TASK gives a polar-face SiO2/4H-SiC structure with one Si atom near the interface replaced by P (0.8 Å into the 4H-SiC from interface 1, the Si face, (0001), of 4H-SiC against SiO2) (remark: one site in one model; shallow levels aren't counted) a thermodynamically stable charge state with E_F at the 4H-SiC valence band maximum of 1 e and an equilibrium defect charge with E_F aligned to the bottom of the conduction band of 4H-SiC of -1 e.